* amorphous InGaZnO4 (cooled at 3 K/ps), Ga atom (bonded to 4 O at 1.81 to 1.93 Å), defect-free, quenched sample 2: HSE06 on r2SCAN geometries (remark: such values missed their lab check; a learned potential made the glass) ⁷¹Ga C_Q -17.0 MHz